With r2SCAN, we obtain for interstitial H near the interface of SiO2 on Si(001) (model 3) (5.6 Å into the amorphous SiO2 from interface 1, bonded to 1 O at charge +1, bonded to 1 Si at charge -1) (remark: one site in one model; a lower state of another sort isn't counted; its depth differs with its charge; the same calculation in HSE06 missed its lab check) an effective correlation energy U for defect charge q = 0 of -1.20 eV.
With DD-PBE0, we obtain for a single O2 molecule in an interstitial position in amorphous In2O3 (void-adjacent site where it sits as triplet O2 in charge state 0, neither O bonded to a metal) (remark: a learned potential made the glass; not checked against measurements, and a related check on crystals missed; one site in one model; includes a lasting rearrangement of the glass) a correlation energy U including structural relaxation of -0.50 eV.
Calculations on a Ge vacancy near the SiO2/Si0.75Ge0.25(001) interface (Si0.75Ge0.25 strained to Si) (2.1 Å from interface 1 on the Si0.75Ge0.25 side, at a site with 1 Ge and 3 Si nearest neighbours) with TASK (remark: one site in one model; the defect moves or rebonds away from this site; includes a wider rearrangement of the stack; a lower state of another sort isn't counted; the same calculation in HSE06 missed its lab check) yield an effective correlation energy U for defect charge q = 0 of 0.38 eV and an effective correlation energy U for defect charge q = -1 of 0.42 eV.
With r2SCAN, we obtain for a-Ga-Zn-O (Ga:Zn = 2:1) containing an O_i defect (at a site where it rests at charge 0 as a peroxide ion, with O bonded to Zn at 1.94 Å, Ga at 2.20 Å, and O bonded to Ga at 1.90 Å, Zn at 2.00 Å) (remark: a learned potential made the glass; not checked against measurements, and a related check on crystals missed; a single hole may be bound too weakly; one site in one model) a correlation energy U including structural relaxation of -0.51 eV.
With HSE06, we obtain for the O-site N dopant in amorphous InGaZnO (In/Ga/Zn = 1/1/4) (O site, d(O–Zn) = 1.87, 1.92, 1.93 Å and d(O–In) = 2.24 Å in the defect-free cell) (remark: a learned potential made the glass; not checked against measurements, and a related check on crystals missed; a single hole may be bound too weakly; one site in one model) a correlation energy U including structural relaxation of -0.09 eV.
With HISS, we obtain for interstitial H near the interface of amorphous HfO2 on amorphous SiO2 (5.5 Å into the amorphous HfO2 from interface 2, bonded to 1 O at charge +2, bonded to 3 Hf at charge -1) (remark: one site in one model; the H stays a proton, with its electrons on the stack's own atoms; a charge may be bound only by the small cell; the same calculation in HSE06 missed its lab check) an effective correlation energy U for defect charge q = +1 of 5.82 eV.
Calculations on the O-site N dopant in amorphous InGaZnO (In/Ga/Zn = 10/1/1) (site average) with HSE06 (remark: a learned potential made the glass; not checked against measurements, and a related check on crystals missed; a single hole may be bound too weakly) yield a correlation energy U including structural relaxation of 0.02 eV.
Calculations on N on O's site in amorphous In-Ga-Zn oxide (In:Ga:Zn = 5:1:6) (at an O site originally bonded to Zn at 1.94 Å, Zn at 1.97 Å, Zn at 2.03 Å, In at 2.10 Å) with r2SCAN (remark: a learned potential made the glass; not checked against measurements, and a related check on crystals missed; a single hole may be bound too weakly; one site in one model; in a larger cell the conduction band may take its electrons) yield a correlation energy U including structural relaxation of 0.36 eV.
Calculations on a Si vacancy near the SiO2/4H-SiC(0001) and (000-1) interfaces (depth 5.8 Å in 4H-SiC from interface 1, Si-face (0001) 4H-SiC/SiO2, 4-fold C-coordinated site) with HISS (remark: one site in one model; the defect moves or rebonds away from this site; the same calculation in HSE06 missed its lab check) yield an effective correlation energy U for defect charge q = +1 of 0.75 eV, an effective correlation energy U for defect charge q = 0 of 0.38 eV and an effective correlation energy U for defect charge q = -1 of 0.08 eV.
Calculations on O interstitial in low-density amorphous InGaZnO4 (4.75 g/cm³) (site whose relaxed geometry at charge 0 is a peroxide anion, cation neighbors In at 2.17 and 2.25 Å for one O, Zn at 2.09 Å and In at 2.16 Å for its partner) with HSE06 (relaxed in HSE06) (remark: a learned potential made the glass; not checked against measurements, and a related check on crystals missed; one site in one model; includes a lasting rearrangement of the glass) yield a correlation energy U including structural relaxation of -0.92 eV.
With TASK, we obtain for O_i near the a-SiO2/a-InGaZnO4 interface (distance to interface 2 = 1.6 Å, in a-SiO2, CN(O) = 2 at q = +2, CN(Si) = 2 at q = -2) (remark: one site in one model; the defect moves or rebonds away from this site; not converged with the cell's size; the same calculation in HSE06 missed its lab check) an effective correlation energy U for defect charge q = -1 of -0.03 eV.
With HISS, we obtain for Ga on Hf's site near the interface of amorphous HfO2 on amorphous InGaZn4O7 (3.8 Å into the amorphous HfO2 from interface 1, at a site bonded to 7 O) (remark: one site in one model; includes a wider rearrangement of the stack; not converged with the cell's size; its depth differs with its charge; the same calculation in HSE06 missed its lab check) an effective correlation energy U for defect charge q = 0 of -0.96 eV.
With HSE06, we obtain for near-interface V_O in a SiO2/Si3N4 stack (within a-SiO2, 1.4 Å beyond interface 2, first shell of 2 Si) (remark: one site in one model; the defect moves or rebonds away from this site; this method missed its lab check) an effective correlation energy U for defect charge q = +1 of -0.60 eV.
With HISS, we obtain for near-interface N vacancy in Al2O3/GaN(0001) (GaN (0001) Ga-face against Al2O3, interface 1, 4.1 Å into GaN, site bonded to 4 Ga) (remark: one site in one model; the same calculation in HSE06 missed its lab check) an effective correlation energy U for defect charge q = +2 of -0.05 eV, an effective correlation energy U for defect charge q = +1 of 2.61 eV and an effective correlation energy U for defect charge q = 0 of 0.06 eV.
Calculations on O_i in a-In-Ga-Zn-O (In:Ga:Zn = 4:1:1) (at a site where it relaxes in charge state 0 to a peroxide ion, with O–In bonds of 2.22, 2.30 and 2.30 Å on one O and 2.16 and 2.17 Å on the other) with HSE06 (relaxed in HSE06) (remark: a learned potential made the glass; not checked against measurements, and a related check on crystals missed; one site in one model; includes a lasting rearrangement of the glass) yield a correlation energy U including structural relaxation of -0.98 eV.
With HISS, we obtain for near-interfacial nitrogen vacancy in the Si3N4/Si(001) system (within a-Si3N4, 1.6 Å beyond interface 2, first shell of 3 Si) (remark: one site in one model; the same calculation in HSE06 missed its lab check) an effective correlation energy U for defect charge q = 0 of -0.17 eV.
With HSE06, we obtain for an N vacancy in the near-interface region of Si3N4 on polar-face GaN (amorphous Si3N4 on GaN(0001) (Ga face), interface no. 1, 3.7 Å from the interface into the Si3N4, site with 3 Si nearest neighbours) (remark: one site in one model; the defect moves or rebonds away from this site; includes a wider rearrangement of the stack; not converged with the cell's size; this method missed its lab check) an effective correlation energy U for defect charge q = 0 of -0.57 eV.
With HSE06 (relaxed in HSE06), we obtain for a-In-Zn-O (In:Zn = 1:3) containing an O_i defect (at a site where it rests at charge 0 as a peroxide ion, with O bonded to Zn at 1.98 Å, In at 2.18 Å, and O bonded to Zn at 1.94 Å, Zn at 2.08 Å, In at 2.27 Å) (remark: a learned potential made the glass; not checked against measurements, and a related check on crystals missed; one site in one model; includes a lasting rearrangement of the glass) a correlation energy U including structural relaxation of -0.67 eV.
Calculations on O-vacancy defect near the interface of an amorphous Al2O3 film on amorphous SiO2 (within a-SiO2, 5.9 Å beyond interface 1, first shell of 2 Si) with TASK (remark: one site in one model; not converged with the cell's size; the same calculation in HSE06 missed its lab check) yield an effective correlation energy U for defect charge q = +1 of 0.37 eV, an effective correlation energy U for defect charge q = 0 of 3.26 eV and an effective correlation energy U for defect charge q = -1 of 0.42 eV.
Calculations on an O2 molecule at an interstitial site in amorphous InGaZnO with an In:Ga:Zn ratio of 2:3:1 (void-adjacent site where it sits as triplet O2 in charge state 0, neither O bonded to a metal) with DD-PBE0 (remark: a learned potential made the glass; not checked against measurements, and a related check on crystals missed; one site in one model) yield a correlation energy U including structural relaxation of -0.92 eV.
Calculations on O_i in a-In-Ga-Zn-O (In:Ga:Zn = 3:2:1) (at a site where it rests at charge 0 as a peroxide ion, with O bonded to Ga at 1.89 Å, Ga at 2.06 Å, and O bonded to Ga at 2.08 Å, In at 2.15 Å, In at 2.34 Å) with HSE06 (relaxed in HSE06) (remark: a learned potential made the glass; not checked against measurements, and a related check on crystals missed; one site in one model) yield a correlation energy U including structural relaxation of -0.46 eV.
With DD-PBE0, we obtain for the N dopant at the O site of amorphous In-Ga-O with cation ratio In:Ga = 2:1 (O site, d(Ga–O) = 1.85, 1.87 Å and d(In–O) = 2.30 Å in the defect-free cell) (remark: a learned potential made the glass; not checked against measurements, and a related check on crystals missed; a single hole may be bound too weakly; one site in one model; may include the glass's own relaxation) a correlation energy U including structural relaxation of 0.45 eV.
With HSE06 (relaxed in HSE06), we obtain for the N dopant at the O site of amorphous In-Ga-O with cation ratio In:Ga = 1:2 (at an O site originally bonded to Ga at 1.79 Å, Ga at 1.83 Å) (remark: a learned potential made the glass; not checked against measurements, and a related check on crystals missed; one site in one model) a correlation energy U including structural relaxation of -0.20 eV.
Calculations on the O-site N dopant in amorphous InGaZnO (In/Ga/Zn = 2/1/1) (O site, d(Ga–O) = 1.83, 1.88 Å and d(In–O) = 2.12 Å in the defect-free cell) with r2SCAN (remark: a learned potential made the glass; not checked against measurements, and a related check on crystals missed; a single hole may be bound too weakly; one site in one model) yield a correlation energy U including structural relaxation of -0.07 eV.